When MgSn₅ (R32) is calculated with DFT-PBEsol, the resistivity times mean free path, ρλ (along c) is 10.06 10⁻¹⁶ Ω m².
We ran DFT-r2SCAN on LaZrNi₂Ge₂ (P-3m1) and found that its resistivity times mean free path, ρλ (along c) is 17.77 10⁻¹⁶ Ω m².
When PdNi₂Al₃ (P4/mmm) is calculated with DFT-r2SCAN, the resistivity times mean free path, ρλ (along c) is 9.923 10⁻¹⁶ Ω m².
When Pd₅In (R32) is calculated with DFT-r2SCAN, the resistivity times mean free path, ρλ (along c) is 17.81 10⁻¹⁶ Ω m².
When Cd2ScGe (P4/mmm) (on the lattice of Mg2ScGe) is calculated with DFT-r2SCAN, the resistivity times mean free path, ρλ (along c) is 16.05 10⁻¹⁶ Ω m².
When Au2InSn2Sb (P-4m2) is calculated with DFT-PBEsol, the resistivity times mean free path, ρλ (along c) is 11.96 10⁻¹⁶ Ω m².
When HfAu₂Zn (P4/mmm) is calculated with DFT-r2SCAN, the resistivity times mean free path, ρλ (along c) is 14.64 10⁻¹⁶ Ω m².
When CaZnSi (I4₁md) is calculated with DFT-r2SCAN, the resistivity times mean free path, ρλ (along c) is 77.76 10⁻¹⁶ Ω m².
We ran DFT-PBEsol on In₅Cu (P-3m1) and found that its resistivity times mean free path, ρλ (along c) is 7.463 10⁻¹⁶ Ω m².
We ran DFT-r2SCAN on AuInSn (P4₂/mmc) and found that its resistivity times mean free path, ρλ (along c) is 14.02 10⁻¹⁶ Ω m² and its energy relative to the F-43m structure is 0.75 meV/atom.
When PdAgSn₄ (P4/mmm) is calculated with DFT-PBEsol, the resistivity times mean free path, ρλ (along c) is 10.12 10⁻¹⁶ Ω m².
We ran DFT-r2SCAN on MgLaNi₂Si₂ (P-3m1) and found that its resistivity times mean free path, ρλ (along c) is 18.15 10⁻¹⁶ Ω m².
When TiRuCoP₂ (I-4m2) is calculated with DFT-r2SCAN, the resistivity times mean free path, ρλ (along c) is 8.492 10⁻¹⁶ Ω m².
We ran DFT-PBEsol on Hf₂Pd (I4/mcm) and found that its resistivity times mean free path, ρλ (along c) is 18.70 10⁻¹⁶ Ω m².
We ran DFT-r2SCAN on Y₂CuNi (P4/mmm) and found that its resistivity times mean free path, ρλ (along c) is 9.515 10⁻¹⁶ Ω m².
We ran DFT-r2SCAN on Au₂Ag₂Al (I4/mmm) (with the lattice vectors of Pd₂Ag₂Al) and found that its resistivity times mean free path, ρλ (along c) is 11.92 10⁻¹⁶ Ω m².